compound	case	theory	B-N Wiberg bond order (bond to the leaving group)	intrinsic atomic orbital charge on the central B [e]	intrinsic atomic orbital charge on the leaving N [e]
second transition state for B–N bond cleavage in B(OH)2-NHSiH3 (SiBN cluster model) by H3PO4 in aqueous solution	3 further explicit waters, etchant at 1 mol/L, associative path; at this point: B-N breaks	ωB97M-V/SMD//B3LYP-D4	0.18	0.92	-0.97
third transition state in the aqueous cleavage of the B-N bond of B(OH)2-NHSiH3 (a cluster model of SiBN) by F⁻	3 further explicit waters, etchant at 1 mol/L, associative path; at this point: H transfer	ωB97M-V/SMD//B3LYP-D4	0.53	0.90	-0.88